DFT results

Q: What does PBEsol give for a (110) slab of Nb-Mo compound NbMo3 (Fm-3m) (11.2 Å film)?
A: The surface energy is 3.04 J/m².

Q: What does r²SCAN+SOC give for a (001) slab of calcium lanthanum silver selenide (CaLaAgSe3) (P2_1/m) (17.9 Å film) (remark: doubtful: it includes the strain energy of another functional's geometry)?
A: The surface energy is 0.37 J/m².